Computed values

* O vacancy near the monoclinic-HfO2(001)/amorphous-SiO2 interface, 2-coordinated site (all Si) in amorphous SiO2, 4.8 Å away from interface 1: DFT-HSE06 (remark: one site in one model; a metastable level; this method missed its lab check) transition level above valence band of monoclinic HfO2 (+2/+1) 1.82 eV, transition level below conduction band of monoclinic HfO2 (+2/+1) 3.86 eV, transition level above valence band of amorphous SiO2 (+2/+1) 2.38 eV, transition level below conduction band of amorphous SiO2 (+2/+1) 5.10 eV, transition level above valence band of monoclinic HfO2 (+1/0) 1.15 eV, transition level below conduction band of monoclinic HfO2 (+1/0) 4.53 eV